Q: What does r2SCAN give for the (10-10) surface of Hf2TaW3 (space group P-3m1)?
A: The E_vac − EF is 3.8 eV.

Q: What does HSE06+D3 give for AgC12As4N12F31 (space group P1)?
A: The net magnetic moment μ is 0.0 μB per atom.

Task: estimate the r2SCAN result for Cs4RbCuO3 (space group C2/m).
Answer: volume per atom 28 Å^3/atom

Q: What does r²SCAN+rVV10 give for RuIrSbTeS2 (space group P21)?
A: The volume per atom is 18 Å^3/atom.

Task: estimate the r2SCAN result for VWHg (space group P4/nmm).
Answer: theoretical band gap 0.0 eV

Q: What does r²SCAN+U give for Sr5V3O13 (space group P-3) (without spin polarization)?
A: The enthalpy of formation is -3.0 eV per atom.

Task: estimate the r2SCAN result for a neutral platinum vacancy in HoPt8 (space group I4/mmm) (Pt-rich limit).
Answer: E_form 0.7 eV

Q: What does r²SCAN+rVV10 give for IrOsSbTeSeS (space group Pc) (without spin polarization)?
A: The enthalpy of formation is -0.4 eV per atom.

Q: What does a hydrogen-like model (on r²SCAN's band mass) give for zinc replacing copper in CuGaHfS4 (space group P4122) (remark: a hydrogen-like estimate)?
A: The dopant donor ionization energy EC − ED is 0.01 eV and the distance of the deepest charge transition level from the closer band edge is 0.01 eV.

Task: estimate the r2SCAN result for the (101) surface of Sc8Ag4Ga3Sn (space group P4/mmm).
Answer: surface energy σ 1.2 J m-2

Q: What does HSE06 give for Y2AlSiSe4 (space group P-3m1)?
A: The net magnetic moment μ is 0.0 μB per atom.

Q: What does r²SCAN+rVV10 give for CaY8PtTe8 (space group R-3)?
A: The theoretical band gap is 0.0 eV.